Calculated properties

GFN1-xTB (tight binding) run on WMoS3Se in P3m1, uniaxial strain ε = -1.2% along [0001] finished: energy relative to the unstrained cell = 0.693 meV/atom, uniaxial stress, positive in tension = -1.092 GPa
GFN1-xTB (tight binding) run on Ga2AlP3 in P3m1, +2.4% biaxial (0001) strain at constant perpendicular cell length finished: energy relative to the unstrained cell = 12.73 meV/atom, mean in-plane stress, positive in tension = 3.632 GPa
PBE+D3(BJ) run on beta-gallium mononitride, (001) in-plane biaxial strain of +0.75% (remark: doubtful: it includes the strain energy of another functional's geometry) finished: energy relative to the unstrained cell = 2.590 meV/atom
LAK run on InGaAsSb in Pmm2, -1.5% biaxial strain in the (001) plane finished: energy relative to the unstrained cell = 3.829 meV/atom, mean in-plane stress, positive in tension = -1.377 GPa
DFT (PBEsol) run on WMoSi4 in P2, (001) in-plane biaxial strain of -3% (remark: doubtful) finished: energy relative to the unstrained cell = 37.62 meV/atom
DFT (PBE) run on InGa3O6 in Cm, -3% strain along [001], no Poisson relaxation finished: energy relative to the unstrained cell = 8.895 meV/atom, uniaxial stress, positive in tension = -7.703 GPa
SevenNet-l3i5 (machine-learned potential) run on LaYAl2O6 in P4/mmm, uniaxial strain ε = -0.8% along [001] finished: energy relative to the unstrained cell = 0.512 meV/atom, uniaxial stress, positive in tension = -1.909 GPa
DFT (PBEsol) run on ZrSi3O8 in Fmm2, -1.5% biaxial strain in the (100) plane finished: energy relative to the unstrained cell = 3.937 meV/atom, mean in-plane stress, positive in tension = -1.835 GPa
MACE-MPA-0+D3(BJ) (machine-learned potential) run on Ba2ZrTiO6 in P4/mmm, (001) in-plane biaxial strain of +1% finished: energy relative to the unstrained cell = 2.796 meV/atom, mean in-plane stress, positive in tension = 3.125 GPa
rigid-ion Morse (force field) run on iron(III) titanate in Cmcm, (100) in-plane biaxial strain of -1.5% finished: energy relative to the unstrained cell = 4.256 meV/atom, mean in-plane stress, positive in tension = -4.195 GPa
PET-MAD-S 1.6 (machine-learned potential) run on NbWS2Se2, sheet, in-plane strain: -1.6%, biaxial finished: energy relative to the unstrained cell = 6.287 meV/atom, mean in-plane stress, positive in tension = -1.997 N/m
non-SCC DFTB (tight binding) run on α-quartz silicon(IV) oxide in P3221, (0001) in-plane biaxial strain of +3.6% finished: energy relative to the unstrained cell = 7.104 meV/atom, mean in-plane stress, positive in tension = 2.500 GPa
PET-OMAD-S (machine-learned potential) run on Zn3S2Se in P3m1, (0001) in-plane biaxial strain of +1.5% finished: energy relative to the unstrained cell = 4.037 meV/atom, mean in-plane stress, positive in tension = 2.091 GPa
DFT (PBEsol) run on Na2AgI3 in P-3m1, (0001) in-plane biaxial strain of -0.8% finished: energy relative to the unstrained cell = 0.526 meV/atom, mean in-plane stress, positive in tension = -0.292 GPa
DFT (LDA) run on HfFeSe in F-43m, uniaxial strain ε = +1.2% along [111] (remark: doubtful: it includes the strain energy of another functional's geometry) finished: energy relative to the unstrained cell = 2.902 meV/atom
PET-OMat-S (machine-learned potential) run on As4P3Br3, sheet, +2.4% uniaxial strain along the shortest lattice vector, other dimensions fixed finished: energy relative to the unstrained cell = 3.313 meV/atom, uniaxial stress, positive in tension = 0.934 N/m
DFT (PBE) run on Al4PAs3 in Pmm2, (001) in-plane biaxial strain of +2% finished: energy relative to the unstrained cell = 6.079 meV/atom, mean in-plane stress, positive in tension = 2.088 GPa
DFT (PBEsol) run on rock-salt lead monotelluride, +1% biaxial (001) strain at constant perpendicular cell length finished: energy relative to the unstrained cell = 2.575 meV/atom, mean in-plane stress, positive in tension = 1.215 GPa
PET-OMAD-S (machine-learned potential) run on NiCoB2 in P21/m, uniaxial strain ε = -0.5% along [100] finished: energy relative to the unstrained cell = 0.211 meV/atom, uniaxial stress, positive in tension = -1.771 GPa
MACE-MPA-0+D3(BJ) (machine-learned potential) run on wurtzite InSb in P63mc, -1.6% biaxial strain in the (0001) plane finished: energy relative to the unstrained cell = 5.215 meV/atom, mean in-plane stress, positive in tension = -1.529 GPa
rigid-ion Morse (force field) run on tetragonal barium metatitanate, -4.5% strain along [001], no Poisson relaxation (remark: doubtful) finished: energy relative to the unstrained cell = 21.34 meV/atom, uniaxial stress, positive in tension = -12.79 GPa
DFT (r2SCAN) run on LuPdIn in P-62m, +1% biaxial strain in the (0001) plane (remark: doubtful) finished: energy relative to the unstrained cell = 2.120 meV/atom
Stillinger-Weber (force field) run on CdZnSeTe in Pmm2, +1% biaxial strain in the (001) plane finished: energy relative to the unstrained cell = 1.282 meV/atom, mean in-plane stress, positive in tension = 0.728 GPa
SevenNet-0 (machine-learned potential) run on YAlO3 in Imma, +0.75% uniaxial strain along [001] finished: energy relative to the unstrained cell = 0.560 meV/atom, uniaxial stress, positive in tension = 2.266 GPa
SevenNet-0 (machine-learned potential) run on Ge2HfN4 in Cc, +1% biaxial strain in the (100) plane finished: energy relative to the unstrained cell = 2.241 meV/atom, mean in-plane stress, positive in tension = 2.925 GPa
GFN1-xTB (tight binding) run on face-centered cubic copper, (001) in-plane biaxial strain of +1.6% finished: energy relative to the unstrained cell = 0.447 meV/atom, mean in-plane stress, positive in tension = 0.505 GPa
DFT (PBEsol) run on Ge5Si3 in P3m1, +1.6% uniaxial strain along [1-100] finished: energy relative to the unstrained cell = 2.418 meV/atom, uniaxial stress, positive in tension = 2.239 GPa
DFT (r2SCAN) run on vacancy-ordered double perovskite rubidium hexachlorostannate(IV), uniaxial strain ε = -3% along [110] finished: energy relative to the unstrained cell = 2.040 meV/atom, uniaxial stress, positive in tension = -0.797 GPa
MACE-MPA-0 (machine-learned potential) run on RuNiSi2 in P21, uniaxial strain ε = -1% along [010] finished: energy relative to the unstrained cell = 0.818 meV/atom, uniaxial stress, positive in tension = -2.167 GPa
SevenNet-l3i5 (machine-learned potential) run on Pt3NiSi4 in Pmc21, (001) in-plane biaxial strain of -0.75% finished: energy relative to the unstrained cell = 0.998 meV/atom, mean in-plane stress, positive in tension = -1.454 GPa
DFT (PBEsol) run on SnSb2Te4, sheet, uniaxially strained in-plane by +1.5%, normal to a shortest lattice vector finished: energy relative to the unstrained cell = 1.219 meV/atom, uniaxial stress, positive in tension = 1.156 N/m
PET-OMat-S (machine-learned potential) run on LiNbO3-type manganese metastannate, (0001) in-plane biaxial strain of -4.5% finished: energy relative to the unstrained cell = 46.96 meV/atom, mean in-plane stress, positive in tension = -13.88 GPa